Calculated properties

Calculations on a F_O center (site 2 of 4) in scandium zinc oxide (Sc2ZnO4) in #160 (1 in every 16 substituted) with HSE (remark: doubtful: it includes the strain energy of another functional's geometry) yield a substitution energy of 2.0 eV.

Calculations on an In_Pb center in pyrite-type plumbic oxide in #205 (1 in every 8 substituted) with SevenNet-l3i5 (machine-learned potential) yield a substitution energy of -0.6 eV.

With GGA-PBEsol, we obtain for a Sn_Ge center in tantalum germanide (TaGe) in #198 (1 in every 16 substituted) a substitution energy of 1.0 eV.

With HSE, we obtain for a Cr_W center in W-Rh compound WRh3 in #194 (1 in every 6 substituted) a substitution energy of 0.7 eV.

With HSE, we obtain for a Cl_Se center (next to 3 Cd and 1 Ga) in AgCd2GaS2Se2 in #8 (1 in every 8 substituted) a substitution energy of 0.4 eV.

Calculations on a K_Sr center in Sr-Mg-Ag compound SrMg6Ag2 in #123 (1 in every 4 substituted) with OFR2 yield a substitution energy of 1.3 eV.

Calculations on a Cd_In center (site 2 of 3) in silver copper indium telluride (Ag3CuIn4Te8) in #81 (1 in every 8 substituted) with vdW-DF2 (remark: doubtful: it includes the strain energy of another functional's geometry) yield a substitution energy of 0.2 eV.

Calculations on Cd substituting for Ga (site 3 of 4) in InGa2P3 in P3m1 (1 in 12) with GGA-PBEsol (remark: doubtful) yield a substitution energy of 1.2 eV.

With GGA-PBEsol, we obtain for an Ag_Zn center in zinc blende ZnO (1 in every 16 substituted) a substitution energy of 3.9 eV.

With r²SCAN, we obtain for a F_B center in AlB2-type magnesium diboride in #191 (1 in every 48 substituted) a substitution energy of -1.6 eV.

Calculations on a Cd_Au center in strontium gold phosphide (SrAuP) in #194 (1 in every 8 substituted) with HSE (remark: doubtful: it includes the strain energy of another functional's geometry) yield a substitution energy of 1.4 eV.

Calculations on Sn substituting for In (site 2 of 2) in In2Ga5P7 in Cm (1 in 4) with r²SCAN yield a substitution energy of 1.7 eV.

Calculations on an Os_Ru center in europium ruthenium phosphide (EuRu2P2) in #139 (1 in every 10 substituted) with r²SCAN (remark: doubtful: it relaxed to a cell whose proportions differ from the given one's by over 8%) yield a substitution energy of 0.7 eV.

With optPBE-vdW, we obtain for a Hg_Cd center (next to 4 Te) in PbCd2STe2 in #156 (1 in every 8 substituted) a substitution energy of 0.8 eV.

With HSE, we obtain for a Hf_Ti center in NiAs-type titanium(II) selenide (1 in every 18 substituted) a substitution energy of 0.1 eV.

With r2SCAN+rVV10, we obtain for a Te_Fe center in R-phase bismuth iron oxide (1 in every 8 substituted) a substitution energy of 4.1 eV.